- Ti3VC2Sb2 (P3m1): PET-OMAD-S (machine-learned potential) modulus of rigidity (Hill average) 80.65 GPa, aggregate Young's modulus Y (VRH) 205.2 GPa, stiffness matrix element C11 241.3 GPa, stiffness matrix element C12 107.2 GPa, stiffness matrix element C13 98.40 GPa, stiffness matrix element C33 260.0 GPa
- Rh3NiPt3 (Cmcm): PET-OMat-S (machine-learned potential) modulus of rigidity (Hill average) 98.47 GPa, aggregate Young's modulus Y (VRH) 259.1 GPa, highest zone-center phonon frequency of the computed cell 227.8 cm^-1, formation energy referenced to the I4/mmm phases of Rh3Ni4 and Rh3Pt4 -26.43 meV atom⁻¹, Poisson's ratio (Hill) 0.316, longitudinal wave speed c_L in a polycrystal 4.814 km s⁻¹
- K4HfTi3S8 (R-3m): PET-MAD-S 1.6 (machine-learned potential) modulus of rigidity (Hill average) 34.82 GPa, aggregate Young's modulus Y (VRH) 87.50 GPa, stiffness matrix element C11 113.2 GPa, stiffness matrix element C12 36.12 GPa, stiffness matrix element C13 32.13 GPa, stiffness matrix element C33 111.7 GPa
- AgAlSe2O8 (C2/m): DFT (PBEsol) modulus of rigidity (Hill average) 24.62 GPa, aggregate Young's modulus Y (VRH) 62.49 GPa, Poisson's ratio (Hill) 0.269, longitudinal wave speed c_L in a polycrystal 4.196 km s⁻¹, isotropic aggregate V_S 2.358 km s⁻¹, elastic-constant Debye temperature T_D 330.9 K
- RbLiH2Br4 (I222): r2SCAN meta-GGA modulus of rigidity (Hill average) 5.84 GPa, aggregate Young's modulus Y (VRH) 15.13 GPa, highest zone-center phonon frequency of the computed cell 909.8 cm^-1, Poisson's ratio (Hill) 0.296, longitudinal wave speed c_L in a polycrystal 2.533 km s⁻¹, isotropic aggregate V_S 1.363 km s⁻¹
- K5RbBr6 (Cm): r2SCAN meta-GGA modulus of rigidity (Hill average) 7.62 GPa, aggregate Young's modulus Y (VRH) 19.59 GPa, formation energy referenced to the R3m phases of RbBr and KBr 0.607 meV atom⁻¹, Poisson's ratio (Hill) 0.285, longitudinal wave speed c_L in a polycrystal 2.992 km s⁻¹, isotropic aggregate V_S 1.639 km s⁻¹
- Ti4ZnGeC2 (P-6m2): PET-MAD-S 1.6 (machine-learned potential) modulus of rigidity (Hill average) 83.44 GPa, aggregate Young's modulus Y (VRH) 208.6 GPa, stiffness matrix element C11 265.0 GPa, stiffness matrix element C12 79.91 GPa, stiffness matrix element C13 84.63 GPa, stiffness matrix element C33 226.8 GPa
- SrCaS4 (P4/nbm): DFT (PBEsol) modulus of rigidity (Hill average) 34.74 GPa, aggregate Young's modulus Y (VRH) 86.86 GPa, stiffness matrix element C11 96.28 GPa, stiffness matrix element C12 60.69 GPa, stiffness matrix element C13 27.13 GPa, stiffness matrix element C33 102.0 GPa
- Mg2FeGa3 (P63/mmc): r2SCAN meta-GGA (remark: doubtful) modulus of rigidity (Hill average) 33.58 GPa, aggregate Young's modulus Y (VRH) 87.68 GPa, stiffness matrix element C11 120.5 GPa, stiffness matrix element C12 61.57 GPa, stiffness matrix element C13 52.16 GPa, stiffness matrix element C33 106.5 GPa
- Y2Pd5SiGe (P4mm): MACE-MPA-0 (machine-learned potential) modulus of rigidity (Hill average) 42.34 GPa, aggregate Young's modulus Y (VRH) 113.5 GPa, highest zone-center phonon frequency of the computed cell 324.7 cm^-1, formation energy referenced to the P4/mmm phases of Y2Pd5Si2 and Y2Pd5Ge2 0.578 meV atom⁻¹, Poisson's ratio (Hill) 0.341, longitudinal wave speed c_L in a polycrystal 4.560 km s⁻¹
- Ba2Ir2AlIn7 (P2/m): PET-OMat-S (machine-learned potential) modulus of rigidity (Hill average) 28.50 GPa, aggregate Young's modulus Y (VRH) 71.63 GPa, highest zone-center phonon frequency of the computed cell 412.5 cm^-1, formation energy referenced to the Pmma phases of BaIrIn4 and BaIrAl4 -28.72 meV atom⁻¹, Poisson's ratio (Hill) 0.257, longitudinal wave speed c_L in a polycrystal 3.280 km s⁻¹
- Ni (Fm-3m): MACE-MPA-0 (machine-learned potential) modulus of rigidity (Hill average) 94.92 GPa, aggregate Young's modulus Y (VRH) 248.4 GPa, stiffness matrix element C11 290.1 GPa, stiffness matrix element C12 179.1 GPa, stiffness matrix element C44 136.0 GPa, Poisson's ratio (Hill) 0.308 [experiment: shear modulus 80 GPa, Young's modulus 210 GPa (298 K), C11 250 GPa (298 K), C12 151 GPa, C44 124.7 GPa (cubic, single crystal, 298 K), Poisson's ratio 0.31 (fcc, 298 K)]
- Ba2Sc2Cu2Te3Se3 (Cm): MACE-MPA-0 (machine-learned potential) modulus of rigidity (Hill average) 21.06 GPa, aggregate Young's modulus Y (VRH) 53.23 GPa, highest zone-center phonon frequency of the computed cell 215.3 cm^-1, formation energy referenced to the Cmcm phases of BaScCuTe3 and BaScCuSe3 20.11 meV atom⁻¹, Poisson's ratio (Hill) 0.263, longitudinal wave speed c_L in a polycrystal 3.431 km s⁻¹
- NaMg2AlS4 (I-42m): r2SCAN meta-GGA modulus of rigidity (Hill average) 16.61 GPa, aggregate Young's modulus Y (VRH) 44.94 GPa, stiffness matrix element C11 83.83 GPa, stiffness matrix element C12 42.18 GPa, stiffness matrix element C13 47.49 GPa, stiffness matrix element C33 47.14 GPa
- Ta2Nb2CN3 (Cm): PET-OMat-S (machine-learned potential) modulus of rigidity (Hill average) 162.7 GPa, aggregate Young's modulus Y (VRH) 417.6 GPa, Poisson's ratio (Hill) 0.283
- Pb3S2I2 (C2/m): PET-OMat-S (machine-learned potential) modulus of rigidity (Hill average) 6.47 GPa, aggregate Young's modulus Y (VRH) 16.90 GPa, Poisson's ratio (Hill) 0.307, longitudinal wave speed c_L in a polycrystal 1.954 km s⁻¹, isotropic aggregate V_S 1.031 km s⁻¹, elastic-constant Debye temperature T_D 103.3 K
- Ru3PtGa4 (R-3m): SevenNet-l3i5 (machine-learned potential) modulus of rigidity (Hill average) 24.70 GPa, aggregate Young's modulus Y (VRH) 71.09 GPa, stiffness matrix element C11 227.1 GPa, stiffness matrix element C12 184.8 GPa, stiffness matrix element C13 175.1 GPa, stiffness matrix element C33 227.1 GPa
- HgZnTe2 (I-42d): DFT (PBEsol) modulus of rigidity (Hill average) 18.61 GPa, aggregate Young's modulus Y (VRH) 49.22 GPa, stiffness matrix element C11 61.77 GPa, stiffness matrix element C12 38.67 GPa, stiffness matrix element C13 38.42 GPa, stiffness matrix element C33 60.91 GPa
- Co3Ni2AgAl15 (Cm): MACE-MPA-0 (machine-learned potential) modulus of rigidity (Hill average) 39.26 GPa, aggregate Young's modulus Y (VRH) 104.2 GPa, highest zone-center phonon frequency of the computed cell 301.2 cm^-1, formation energy referenced to the R3m phases of CoNiAl5 and CoAgAl5 12.00 meV atom⁻¹, Poisson's ratio (Hill) 0.327, longitudinal wave speed c_L in a polycrystal 5.889 km s⁻¹
- Hf4ZrS5Se5 (Cm): MACE-MPA-0+D3(BJ) (machine-learned potential) modulus of rigidity (Hill average) 24.53 GPa, aggregate Young's modulus Y (VRH) 59.87 GPa, Poisson's ratio (Hill) 0.220
- DyTi2In4 (I4/mmm): PET-OMat-S (machine-learned potential) modulus of rigidity (Hill average) 41.72 GPa, aggregate Young's modulus Y (VRH) 105.4 GPa, stiffness matrix element C11 124.6 GPa, stiffness matrix element C12 57.62 GPa, stiffness matrix element C13 53.36 GPa, stiffness matrix element C33 95.90 GPa
- Ba8AgAs5 (I-4): SevenNet-l3i5 (machine-learned potential) modulus of rigidity (Hill average) 12.02 GPa, aggregate Young's modulus Y (VRH) 30.28 GPa, stiffness matrix element C11 44.03 GPa, stiffness matrix element C12 7.89 GPa, stiffness matrix element C13 9.85 GPa, stiffness matrix element C33 45.68 GPa
- Sr2Pd3AuSnGe3 (Cm): PET-OMAD-S (machine-learned potential) modulus of rigidity (Hill average) 25.55 GPa, aggregate Young's modulus Y (VRH) 69.71 GPa, highest zone-center phonon frequency of the computed cell 216.4 cm^-1, formation energy referenced to the P-4m2 phases of Sr2Pd4SnGe3 and Sr2Au4SnGe3 1.635 meV atom⁻¹, Poisson's ratio (Hill) 0.364, longitudinal wave speed c_L in a polycrystal 3.793 km s⁻¹
- NiAgCu2 (R-3m): PET-OMat-S (machine-learned potential) modulus of rigidity (Hill average) 47.12 GPa, aggregate Young's modulus Y (VRH) 126.8 GPa, stiffness matrix element C11 221.3 GPa, stiffness matrix element C12 108.0 GPa, stiffness matrix element C13 87.28 GPa, stiffness matrix element C33 220.4 GPa
- InAl2P2As (Imm2): GFN1-xTB (tight binding) modulus of rigidity (Hill average) 25.57 GPa, aggregate Young's modulus Y (VRH) 68.17 GPa, Poisson's ratio (Hill) 0.333, longitudinal wave speed c_L in a polycrystal 5.284 km s⁻¹, isotropic aggregate V_S 2.643 km s⁻¹, elastic-constant Debye temperature T_D 309.9 K
- SrPbGe (Pnma): MACE-MPA-0 (machine-learned potential) modulus of rigidity (Hill average) 10.29 GPa, aggregate Young's modulus Y (VRH) 28.17 GPa, highest zone-center phonon frequency of the computed cell 119.0 cm^-1, Poisson's ratio (Hill) 0.369, longitudinal wave speed c_L in a polycrystal 2.699 km s⁻¹, isotropic aggregate V_S 1.230 km s⁻¹
- KMgSbBr6 (P312): PET-OMat-S (machine-learned potential) modulus of rigidity (Hill average) 4.98 GPa, aggregate Young's modulus Y (VRH) 13.15 GPa, stiffness matrix element C11 26.93 GPa, stiffness matrix element C12 14.07 GPa, stiffness matrix element C13 8.00 GPa, stiffness matrix element C33 11.16 GPa
- Pu2TaRh9 (P-3m1): PET-OMat-S (machine-learned potential) modulus of rigidity (Hill average) 87.07 GPa, aggregate Young's modulus Y (VRH) 232.1 GPa, highest zone-center phonon frequency of the computed cell 215.3 cm^-1, formation energy referenced to the Pm-3m phases of PuRh3 and TaRh3 142.0 meV atom⁻¹, Poisson's ratio (Hill) 0.333, longitudinal wave speed c_L in a polycrystal 4.970 km s⁻¹
- V4Ru4Ni5 (I4/m): PET-OMat-S (machine-learned potential) modulus of rigidity (Hill average) 85.07 GPa, aggregate Young's modulus Y (VRH) 225.6 GPa, stiffness matrix element C11 292.1 GPa, stiffness matrix element C12 180.2 GPa, stiffness matrix element C13 179.4 GPa, stiffness matrix element C33 283.2 GPa
- Sr2IrZn (R3m): MACE-MPA-0 (machine-learned potential) modulus of rigidity (Hill average) 12.34 GPa, aggregate Young's modulus Y (VRH) 31.86 GPa, stiffness matrix element C11 72.28 GPa, stiffness matrix element C12 34.38 GPa, stiffness matrix element C13 7.08 GPa, stiffness matrix element C33 26.72 GPa
- MgHg3SeTe3 (Pmm2): MACE-MPA-0 (machine-learned potential) modulus of rigidity (Hill average) 14.10 GPa, aggregate Young's modulus Y (VRH) 37.35 GPa, highest zone-center phonon frequency of the computed cell 228.0 cm^-1, Poisson's ratio (Hill) 0.325, longitudinal wave speed c_L in a polycrystal 2.890 km s⁻¹, isotropic aggregate V_S 1.472 km s⁻¹
- chalcopyrite-type BeSiP2: GAM modulus of rigidity (Hill average) 75.86 GPa, aggregate Young's modulus Y (VRH) 179.4 GPa, stiffness matrix element C11 170.7 GPa, stiffness matrix element C12 52.60 GPa, stiffness matrix element C13 56.30 GPa, stiffness matrix element C33 176.8 GPa